First-principles data

Si–Si bond rupture in aqueous medium with HF$_2$⁻ as the etching species (silicon represented by the cluster Si(SiH$_3$)F$_2$–SiH$_3$), 3 additional explicit water molecules, 1 M etchant, associative mechanism by LC-ωPBE-D3(BJ)/SMD//B3LYP-D4 (remark: this method missed its lab check) → G(product complex) − G(separated reactants) at 25 °C -123.8 kJ mol⁻¹
α-cristobalite SiO$_2$(101) slab with single (Q3) silanols at a coverage of 4.9 nm⁻², F atom (in F5W; bonded to W; accepting an H bond from O; one of 5 alike) of the adsorbed product of the step O-H* + WF6 → O-WF5* + HF, areal coverage of 0.61 per square nanometer by HSE06 ΔSCF on r2SCAN+rVV10 geometries (remark: its lab check passed, but had no case like this; the product may have lower forms; less sure, as electrons probably drifted into a level that the hole pulls down) → F 1s XPS peak position on a binding-energy scale zeroed at the adsorbate-free surface's vacuum level and calibrated with one measured line 692.20 eV
gaseous WF5(NHtBu), name: (tert-butylamido)pentafluorotungsten by binary-encounter-Bethe (BEB) theory on Hartree-Fock orbitals with an ωB97M-V threshold (remark: not checked against measurements; Hartree-Fock's electronic state may differ from DFT's) → σ$_{max}$ (total electron-impact ionization) 18.9 Å², incident electron energy at maximum ionization cross section 99 eV
gas-phase dissociative electron attachment e⁻ + In(iPr)3 → In(iPr)2⁻ + iPr by ωB97M-V//ωB97X-D3(BJ) (remark: not checked against measurements) → 0 K thermochemical threshold energy 0.86 eV
polar Pca2₁ ZrO$_2$ containing Al on 6.25% of cation sites together with compensating O-site vacancies on 1.56% of O sites, Zr$_{30}$Al$_2$O$_{63}$ SQS supercell, one configuration, matched to the polar phase's (111) plane at -1% biaxial strain, own lowest-energy orientation by r²SCAN (remark: not checked against measurements; the polar phase is strongly distorted; the best-oriented polar phase is strongly distorted) → ΔE relative to the polar Pca2_1 film 0.0 meV per formula unit
the reaction RhH(PF3)4* → Rh(PF3)4* + H* on Si-terminated MnP-type RhSi(011) (axes b < a < c) by r2SCAN+rVV10//rev-vdW-DF2 (remark: this method puts whole depositions too far uphill) → Δ$_r$E for separately adsorbed species -1.16 eV
cubic Y$_2$O$_3$, defect pair of an yttrium vacancy and a substitutional fluorine impurity at the oxygen site (VY–FO), charge -2, on the Y site with 6 O at 2.28 Å, atom: Y with 5 O at 2.12 to 2.36 Å and 1 F at 2.40 Å, 2.4 Å from the defect by PBEsol ΔSCF on r2SCAN geometries (remark: such values missed their lab check, which had only other elements) → Y 3d core-level shift relative to the same site in the perfect crystal -0.43 eV, Y 3d core-level shift with respect to the site-averaged pristine bulk value -0.46 eV
Cu$_3$Al (space group Pmmn), copper vacancy (VCu), 2-fold Wyckoff position with mm2 symmetry, in the setting with a < b by r²SCAN → defect relaxation volume (128-site supercell) -3.4 Å3
Si$_2$N$_2$O (space group Cmc2$_1$), nitrogen-on-oxygen antisite (NO), charge +1, spin 1, about Cs symmetry, nucleus: N with 3 Si at 1.69 to 1.74 Å, 2.73 Å from the atom with the most spin, mean of 2 alike by HSE (remark: HSE06, which gave the structure, may spread the hole too far) → ¹⁴N A-tensor eigenvalue of smallest magnitude 1.27 MHz, intermediate-magnitude principal value of the ¹⁴N hyperfine tensor 1.32 MHz, A(¹⁴N) principal value (largest in magnitude) 8.67 MHz, core spin-polarisation contribution to the ¹⁴N Fermi contact term -2.29 MHz
gas-phase dissociative attachment (e + HC$_3$N → CH⁻ + NCC), parent molecule: cyanoacetylene by PBE0-D3(BJ)//ωB97X-D3(BJ) (remark: not checked against measurements) → 0 K thermochemical threshold energy 7.93 eV
gas-phase reaction Cu(nacnac)(CNMe) → Cu(nacnac) + CNMe, CNMe: methyl isocyanide, nacnac: N,N'-dimethyl-2,4-pentanediiminato by ωB97M-V//PBE0-D3(BJ) (remark: this method missed its lab check) → bond dissociation enthalpy at 298 K 129.5 kJ mol⁻¹, free energy change ΔG for the reaction at 298 K, 1 bar 90 kJ mol⁻¹, free energy change ΔG for the reaction at 500 K, 1 bar 60 kJ mol⁻¹, free energy change ΔG for the reaction at 700 K, 1 bar 30 kJ mol⁻¹
ZnO:Ge (P6_3mc, N_Ge = 8.8×10²⁰ cm⁻³, substitutional on 2.08% of the Zn sublattice), regularly spaced neutral dopants, constrained to the pristine r2SCAN cell, no SO coupling by r²SCAN (remark: not checked against measurements) → number of conduction electrons per impurity atom 2
gas-phase dissociative ionization e⁻ + styrene → C8H7 (SMILES [CH]=Cc1ccccc1) + H⁺ + 2 e⁻ by ωB97M-V//ωB97X-D3(BJ) → 0 K thermochemical threshold energy 18.18 eV
non-crystalline Si$_3$N$_4$ with 4.3 surface NH$_2$ and 4.3 surface NH per square nanometer, Mo(CO)6 adsorbed on a full inhibitor layer of 1,2,4-triazole (bound by triazole + NH2* → C2H2N3* + NH3; 3.4 per nm²), less one molecule per cell,, A = 1.16 nm², P = 10 Pa by transition-state theory on ωB97M-V//r2SCAN+rVV10 (remark: not checked against measurements; one patch of a glass that a learned potential made; the slab has a lower form; with estimated vibrations) → log10 θ$_{eq}$ of the intact molecule at 250 °C, neglecting reactions -5.7
Ti$_2$CN (space group I4$_1$/amd), substitutional copper impurity at the nitrogen site (CuN), ordered alloy by RPBE on r2SCAN geometries (remark: not checked against measurements) → E$_{sol}$(Cu) vs. bulk Cu and N$_2$ 5.05 eV
CHC* + O* -> C2* + OH* on W (110) by rev-vdW-DF2 → r(C···H) of the scissile bond in the transition structure 1.52 Å, d$_{TS}$(H-O), forming bond 1.27 Å, modulus of the imaginary harmonic frequency of the transition structure on a rigid slab 1619 cm⁻¹, net Bader charge of the adsorbate at the transition state -2.32 e, zero-point vibrational energy correction to the forward reaction barrier -0.14 eV
InGaZnO4 (space group P2/m), N on O's site next to N on O's site, with its cations ordered, in its lowest form at each charge by DD-r2SCAN (remark: its two charges lie on unlike sites or axes; not checked against measurements) → (+1/−1) charge transition level above the VBM 2.64 eV, ∂(ε(+1/-1) − E$_{VBM}$)/∂P -2 meV/GPa, shift per unit pressure of the (+1/-1) trap depth measured from the conduction band edge, E$_C$ − E$_T$ 25 meV/GPa
AlCl3 adsorbate on a clean AlN(10-10) substrate, 1.08 intact molecules per nm² by HSE06-D3//r2SCAN+rVV10 (remark: not checked against measurements; at best metastable, as a reacted form is lower in r2SCAN+rVV10) → adsorption energy relative to ½ Al$_2$Cl$_6$ -3.94 eV
reaction Al(hfac)(CH3)2* → Al(hfac)(CH3)* + CH3* on Ru(0001), hfac: hexafluoroacetylacetonate by r2SCAN+rVV10//rev-vdW-DF2 (remark: this method puts whole depositions too far uphill) → Δ$_r$E for separately adsorbed species -0.84 eV
gas-phase dissociative ionization e⁻ + SnCl3(NHtBu) → SnCl2(NHtBu) + Cl⁺ + 2 e⁻ by r2SCAN-D4//ωB97X-D3(BJ) (remark: not checked against measurements) → 0 K thermochemical threshold energy 16.44 eV
polar Pca2₁ ZrO$_2$ containing In on 6.25% of cation sites together with compensating O-site vacancies on 1.56% of O sites, (001) film, +2% biaxial strain, Zr$_{30}$In$_2$O$_{63}$ SQS cell, single domain, axis 1 = long axis, axis 3 ∥ P (fluorite reference) by r2SCAN+rVV10 → piezoelectric tensor component e33 at fixed internal coordinates 0.56 C/m², internal-strain term of e33 -2.53 C/m², clamped-ion elastic stiffness C33 402 GPa
BaAg$_2$Sn$_2$ (space group I4/mmm), crystal structure from r2SCAN by r2SCAN with spin–orbit coupling → ρλ along the a axis at constant λ 19.2 ×10⁻¹⁶ Ω m², product of bulk resistivity and electron mean free path for current along c, with constant mean free path 13.7 ×10⁻¹⁶ Ω m², resistivity-mean free path product ρλ in the constant-λ approximation (from the orientationally averaged conductivity) 16.9 ×10⁻¹⁶ Ω m²
tetragonal (P42/nmc) Hf0.5Zr0.5O2 with La on 6.25% of the cation sites, Ge on 3.12% of the cation sites and compensating vacancies on 1.56% of the O sites, stress-free, one quasi-random Zr15Hf14La2GeO63 cell by r²SCAN (remark: not checked against measurements) → short lattice constant of the pseudocubic cell 5.119 Å, intermediate pseudocubic lattice parameter 5.120 Å, longest edge of the pseudocubic cell 5.210 Å
rutile TiO2 with 1 Sc for Ti and 1 F for O in 16 formula units, lowest arrangement found, stress-free, space group Cm, the ideal rutile cell's axes a ≤ b by PBEsol on r2SCAN+rVV10 geometries (remark: not checked against measurements) → average oxygen Born charge along a -3.03 e, mean Born charge of oxygen in the b direction -3.03 e, ⟨Z*$_{cc}$⟩ of O -3.70 e, average fluorine Born charge along a -1.72 e, mean Born charge of fluorine in the b direction -1.72 e, ⟨Z*$_{cc}$⟩ of F -1.85 e
a-InGaO (In:Ga = 1:1), O atom (neighbours Ga at 1.87 Å (which has 4 O), Ga at 1.92 Å (4 O), In at 2.32 Å (6 O); 1.72 Å from the defect) at an O vacancy (charge +1; the missing O was bonded to 3 Ga; nearest metals Ga at 1.8 Å, Ga at 2.0 Å, Ga at 2.5 Å, In at 3.4 Å and Ga at 3.9 Å) by r²SCAN (remark: a learned potential made the glass; it may ionize in a larger cell; this form is never the stable one in HSE06) → s-orbital spin population in the atom's PAW sphere 0.010 electrons, atomic p spin population (PAW sphere) 0.041 electrons
gas-phase dissociative electron attachment e⁻ + BMe2(NMe3) → BMe2⁻ + NMe3 by r2SCAN-D4//ωB97X-D3(BJ) (remark: not checked against measurements) → 0 K thermochemical threshold energy 1.18 eV
originally adsorbate-free diamond(100) with rows of non-buckled dimers in 2×1 order, with 7.9 O nm⁻² added by adsorption, reaction H2O(g) → O(surface) + H2(g), lateral cell area of 1.01 nm² by r2SCAN+rVV10 (remark: this method missed its lab check on metals; a rebuilt layer, which a real surface needn't reach; r2SCAN+rVV10's magnetism here may be an artefact) → mean reaction energy between zero coverage and this coverage -0.39 eV
chlorine transfer from adsorbed Al(CH$_3$CH(CH$_2$)CH$_3$)Cl to the Al/Co-terminated CoAl(110) surface leaving adsorbed Al(CH$_3$CH(CH$_2$)CH$_3$) by RPBE//rev-vdW-DF2 → forward activation barrier from the adsorbed reactant 0.17 eV
cyclo[CH(SiH)CHCHCHCH]/Mo$_3$Si(110) adsorption system (Si-terminated surface) by rev-vdW-DF2 (remark: some starts fell apart, so it may be short-lived) → shortest adsorbate-surface Si-Si bond length 2.41 Å, shortest Si–Mo bond length between adsorbate and surface 2.46 Å, shortest H–Mo bond length between adsorbate and surface 1.82 Å, d_Si–H of the adsorbed species 1.70 Å, d_Si–C of the adsorbed species 1.94 Å, longest C–C bond in the adsorbed species 1.49 Å
perovskite polymorph of CaTiO$_3$, (001) film at +2% biaxial strain, space group Pmn21, pseudocubic axes a ≤ b by r2SCAN+rVV10 (remark: not checked against measurements; the cell is polar, so this may be a frozen ferroelectric's response) → point-charge polarization with formal ionic charges 19.1 μC/cm²
CuAu-I ordered In$_{0.5}$Ga$_{0.5}$As, indium vacancy (VIn), ordered phase of the alloy, minimum-energy defect configuration at each q by HSE (remark: not checked against measurements) → variation in defect formation energy with Fermi level at the top of the valence band, charge state -1, isotropic volume change of -1.5% -172 meV, variation in defect formation energy with Fermi level at the top of the valence band, charge state -1, isotropic volume change of +1.5% 148 meV, change in defect formation energy at -2% biaxial strain in the (001) plane for charge state -1, with the Fermi level at the VBM -586 meV, ΔE$_{form}$ (-1% strain, uniaxial stress ∥ [100] of tetragonal cell, q = -1, E$_F$ at VBM, most stable orientation) -171 meV, ΔE$_{form}$ (+1% strain, uniaxial stress ∥ [100] of tetragonal cell, q = -1, E$_F$ at VBM, most stable orientation) 82 meV
the gas-phase silylation RuCl4 + Si2H6 → Ru(SiH3)Cl3 + SiH3Cl by ωB97X-D3(BJ) (remark: a ground state's spin is unsure) → length of the reacting Ru–Cl bond in the first reactant 2.16 Å, BO_Mayer(Ru–Cl) of the reacting bond in reactant 1 1.10, Hirshfeld charge of Ru in the first reactant 0.51 e